Simulation summary

We ran hybrid DFT (HSE06) on ruthenium rhenium oxide (RuReO6) (R-3, rhombohedral) and found that its calculated band gap Eg is 0.0 eV. When O2Si (I4/mcm, tetragonal) is calculated with DFT (r2SCAN), the calculated band gap Eg is 5.7 eV. Experiment gives O2Si (phase not stated) a band gap of 9.0 eV (300 K). We ran hybrid DFT (HSE06) on lithium manganese aluminum oxide (Li3MnAl3O7) (R3m, rhombohedral) and found that its calculated band gap Eg is 3.2 eV. We ran r2SCAN+U on nickel molybdenum oxide (NiMo2O6) (Pbcn, orthorhombic) and found that its calculated band gap Eg is 0.0 eV.